Computed values

a free-standing (001) film of 6 cation layers cut from polar orthorhombic (Pca21) ZrO2, polar axis c, with 4 H2O taken up on each face and 1 × (H⁺ taken off on the positive face and H⁺ added on the negative face) per 27 Å² cell by r²SCAN+rVV10 (remark: not checked against measurements) → ⟨M–O⟩ bond length of 3-coordinated O at the negative polar (P⁻) termination 2.12 Å, Bader charge averaged over O atoms bound to 3 cations on the face with negative polarization charge -1.33 e, average bond length of OH coordinated to 1 cation on the negatively polarized surface 2.17 Å, avg. Bader partial charge of OH (bound to 1 cation, negative polar surface) -0.69 e, average cation–OH bond length for 2-fold coordinated OH on the negative polar surface 2.17 Å, average Bader charge of OH coordinated to 2 cations on the negatively polarized surface -0.69 e
amorphous HfO2 with 6.7 OH per nm², reaction O-H* + Hf(NMe2)4 → O-Hf(NMe2)3* + HNMe2 (Hf(NMe2)4 = tetrakis(dimethylamido)hafnium) at a full inhibitor layer of butylamine (bound by BuNH2 + OH* → C4H10N* + H2O; 4.2 per nm²), 1.19 nm² cell, gas at 10 Pa by transition-state theory on ωB97M-V//r²SCAN+rVV10 (remark: not checked against measurements; a surface atom is drawn up, over an unknown barrier; an unconfirmed saddle; one patch of a glass that a learned potential made; with estimated vibrations) → k_B T² d ln k/dT for the reaction from the adsorbed state at 250 °C 2.40 eV, log10 of the forward rate constant from the adsorbed state (s⁻¹) at 250 °C -13.2, log k_b (base 10, backward reaction, s⁻¹) at 250 °C 9.1, log10 of the reaction probability per surface collision at 250 °C -25.2
vacancy-compensated Y-doped Pca2₁ Hf0.5Zr0.5O2, Y on 6.25% of cation sites and vacancies on 1.56% of O sites, in-plane lattice fixed to the polar phase's (111) plane at -1% biaxial strain, most stable orientation of this phase, one Hf15Zr15Y2O63 special quasirandom structure by DFT (r2SCAN) (remark: not checked against measurements) → shortest lattice parameter of the pseudocubic cell 5.062 Å, intermediate pseudo-cubic cell parameter 5.089 Å, largest pseudocubic lattice parameter 5.249 Å
an antiparallel bilayer of SnS2 in AbC AcB stacking, at +4% biaxial strain, sites lettered from the bottom, anions in capitals by r²SCAN+rVV10 (remark: not checked against measurements) → van der Waals gap (distance between facing atomic planes) 2.973 Å, electrostatic potential offset between vacuum plateaus (top minus bottom) 17.2 mV, rigid-layer shear mode frequency 21.0 cm⁻¹, out-of-plane rigid-layer mode frequency 32.4 cm⁻¹, interlayer electrostatic potential difference (top minus bottom, averaged over each layer's atoms) 16.8 mV, electron transfer from the bottom layer to the top layer -0.68 ×10¹² cm⁻²
bare β-Si3N4 (0001) surface, O atom (bonded to C, and to Si of the surface; accepting an H bond from O) of intact adsorbed acetylacetone (enol), adsorbed at a surface density of 0.67 × 10¹⁴ per cm² by PBEsol ΔSCF on r²SCAN+rVV10 geometries (remark: its lab check passed, but had no case like this; the surface is metastable, as it has a lower form; at best metastable, as a reacted form is lower) → E_B(O 1s) (adsorbate-free surface E_vac = 0, calibrated to one experimental line) 538.15 eV
2H-aluminum nitride, O in an interstitial position, charge -1, spin 1/2, about Cs symmetry, nucleus: N with 4 Al at 1.77 to 2.05 Å and 1 O at 2.03 Å, with the most spin by hybrid DFT (HSE06) (remark: this charge is never the stable one) → ¹⁴N isotropic hyperfine coupling constant 22.3 MHz, axial part b of the ¹⁴N hyperfine interaction (A∥ = a_iso + 2b) 32.3 MHz, ¹⁴N NQCC 3.86 MHz, asymmetry parameter η 0.07, net unpaired spin inside the atomic Voronoi polyhedron 0.590 electrons, spin-up minus spin-down s occupation in the atom's PAW sphere 0.016 electrons
Al(CH3) + H → Al + CH4 (all species adsorbed on Co(0001)) by harmonic transition-state theory on r²SCAN+rVV10//rev-vdW-DF2 (remark: the same calculation in rev-vdW-DF2 missed its lab check on barriers) → log10 of the forward reaction rate per site in s⁻¹ at unit coverages and 200 °C -10.8, log10 of the forward reaction rate per site in s⁻¹ at unit coverages and 300 °C -6.7, log10 of the forward reaction rate per site in s⁻¹ at unit coverages and 400 °C -3.9, log10(k_rev/s⁻¹) at 300 °C, per site at unit coverages 1.7
CoSi2 (Fm-3m), randomly placed interstitial O atoms, 2.9 per 100 lattice sites, atoms at rest, averaged over directions by LDA + Kubo-Greenwood on PBEsol geometries (remark: not checked against measurements) → residual resistivity ρ_0 28.0 μΩ·cm, residual electrical resistivity normalized by defect concentration 9.7 μΩ cm per % of sites
Cd + In system (two neutral atoms in free space), sign convention: + for a positive In end, state: lowest found by scalar-relativistic r²SCAN → dipole moment μ at an interatomic distance of 2.4 Å -0.44 D, dipole moment μ at an interatomic distance of 2.6 Å -0.44 D, dipole moment μ at an interatomic distance of 2.8 Å -0.44 D
bare C54-TiSi2(001), reaction [C4H9O3P]H* + HfCl4 → [C4H9O3P]HfCl3* + HCl at a full inhibitor layer of butylphosphonic acid (bound by BuPO3H2 → PC4H10O3* + H*; 3.8 per nm²), 1.57 nm² cell by r²SCAN+rVV10 (remark: not checked against measurements; the slab has a lower form) → ΔE_TS (vs. separated reactants) -0.75 eV, activation barrier from the adsorbed state 0.61 eV
CCH2CHC + O → CCHCHC + OH reaction with all species adsorbed on Rh(211) by RPBE//rev-vdW-DF2 → activation energy relative to the separately adsorbed reactants 1.04 eV
gas-phase reaction Ti(nBu)Cl3 → TiCl3 + nBu by r²SCAN-D4//PBE0-D3(BJ) → bond dissociation enthalpy at 298 K 214.9 kJ/mol
indium-doped wurtzite AlN (8.33% of cation sites), (0001) epitaxial film, +2% biaxial strain, alloy modeled by one Al44In4N48 SQS by DFT-PBEsol (remark: the same calculation in r2SCAN+rVV10 missed its lab check) → ordinary component of the high-frequency dielectric tensor, E ⊥ c 4.84, ε∞ (E ∥ c) 5.03
amorphous 1:1:2 indium-gallium-zinc oxide, In atom (neighbours O at 2.05, 2.07, 2.07 and 2.11 Å; nearest metal Zn at 2.94 Å; 3.15 Å from the defect) at interstitial H (charge 0; as H on metal; nearest metals Zn at 1.8 Å, Ga at 2.7 Å, Zn at 2.9 Å, In at 2.9 Å and In at 3.2 Å) by LAK on r²SCAN geometries (remark: a learned potential made the glass; the structure isn't a minimum in HSE06; the isotropic part lacks core polarization; this form is never the stable one in HSE06) → ¹¹⁵In hyperfine tensor average (A_xx + A_yy + A_zz)/3 -27.0 MHz, principal value of A(¹¹⁵In) with the smallest magnitude -25.9 MHz, principal hyperfine parameter A_ii of ¹¹⁵In (second largest in magnitude) -26.5 MHz, ¹¹⁵In HFCC (largest-magnitude principal component) -28.5 MHz
one V atom on free-standing monolayer 1H-NbS2 with two S vacancies, one in each face and as close as they can be by r²SCAN+rVV10 on rev-vdW-DF2 geometries (remark: this method missed its lab check; noisy, as this method makes the sheet falsely magnetic) → transition-state energy relative to the isolated atom, for passage through the sheet -2.42 eV, E_TS for penetration vs. adatom on the pristine sheet 2.45 eV
the gas-phase reaction WCp2H2 + NH3 → WCp2H(NH2) + H2 by ωB97M(2)//PBE0-D3(BJ) (remark: not checked against measurements; the barrier from the reactants' complex may be much higher) → H_TS − ΣH(separated reactants) at 298 K, one step 257.0 kJ/mol
binding of C2H4O2 to [Hf(OH)4(H2O)2] in water to give [Hf(C2H3O2)(OH)3(H2O)3], ligand, in any protonation state: acetate by ωB97M-V/SMD//B3LYP-D4 with 12 explicit outer waters (remark: not checked against measurements, and ωB97M-V/SMD's mean absolute error on binding constants is 1.8 log units) → common logarithm of the reaction equilibrium constant at 25 °C 4.9, Δ_rG⦵(25 °C) -27.7 kJ/mol
the CsCl-type NiAl(110) / 6.9 O atoms per nm² / CsCl-type NiAl(110) junction, listed from the bottom up, close-packed rows parallel by PBEsol + Landauer transport (remark: the same calculation in r2SCAN missed its lab check on sharp joins of pure metals; an idealized interface) → resistance-area product 1.70 fΩ m², 1 − T̄ (T̄ = mean electron transmission probability) 63.7 %, G/A (Landauer) 0.3744 ×10¹⁵ S/m²
Zr5CuBi3 (P63/mcm), r2SCAN structure by HSE06 + Boltzmann transport with a constant relaxation time (remark: the same calculation in r2SCAN missed its lab check on Hall coefficients for a constant mean free path; so anisotropic that a polycrystal's value can lie far from the mean) → low-field ordinary Hall constant at 295 K for a field applied along the a direction (positive if hole-like) 3.92 ×10⁻¹⁰ m³/C, ordinary part of the weak-field Hall coefficient at 295 K for H//c (R_H < 0 if electron-like) -9.35 ×10⁻¹⁰ m³/C, directional mean of the ordinary Hall coefficient for ω_cτ ≪ 1 at 295 K (R_H < 0 for electrons) -0.507 ×10⁻¹⁰ m³/C
PH3/RuAl(110), clean surface, coverage 1.00 per nm², reacted: split into PH (on Ru) and 2 × H (on Ru), 2 P-H bonds opened by vdW-DF2 (remark: the same calculation in r2SCAN+rVV10 missed its lab check; other products may be lower) → reactive adsorption energy relative to the gas-phase molecule (negative = exothermic) -1.88 eV
Cu atom inserted into amorphous SrTiO3, E_F at midgap by DD-PBE0 on r²SCAN geometries (remark: not checked against measurements; a learned potential made the glass) → most stable charge state 1 e
rhombohedral yttrium oxyfluoride, Mg incorporated on the Y sublattice by r²SCAN with HSE06 band edges (remark: this method missed its lab check) → minimum stable charge state -1 e
clean tungsten (110) surface, reaction HfCl4 → HfCl3* + Cl* at a full inhibitor layer of benzaldehyde (bound by benzaldehyde → C7H5O* + ½ H2; 2.0 per nm²), less one molecule per cell,, surface cell area 1.48 nm² by r²SCAN+rVV10 (remark: not checked against measurements) → ΔE_TS (vs. separated reactants) -2.90 eV, activation barrier from the adsorbed state 0.08 eV, E_TS(inhibited) − E_TS(uninhibited), each at its best site 0.12 eV, ΔE_rxn (separated reactants → adsorbed products) -3.03 eV
amorphous 3:2:1 indium-gallium-zinc oxide, Ga atom (bonded to 4 O; 3.77 Å from the defect) at an O vacancy holding two H (charge +2; as one H on metal and a hydroxyl; the missing O was bonded to 2 In and 1 Zn; nearest metals In at 1.9 Å, Zn at 2.3 Å, In at 2.6 Å, Ga at 2.9 Å and Ga at 3.3 Å) by HSE06 on r²SCAN geometries (remark: such values missed their lab check; a learned potential made the glass) → ⁷¹Ga quadrupole coupling constant (C_Q) -16.1 MHz